When Cd on Ga's site next to Zn on Ga's site in wurtzite GaN in P63mc (charge 0, spin 1, about C1 symmetry, nucleus: Ga with 4 N at 1.94 to 1.95 Å, 4.77 Å from the atom with the most spin) is calculated with hybrid DFT (HSE06) (remark: the isotropic part lacks core polarization), the isotropic ⁶⁹Ga hyperfine coupling a is -39.8 MHz and the axial ⁶⁹Ga hyperfine coupling b (A∥ = a + 2b) is 0.55 MHz.